Calculated properties

Ti$_3$Pd (space group P4/mmm, tetragonal) by r2SCAN meta-GGA -> bulk modulus 123 GPa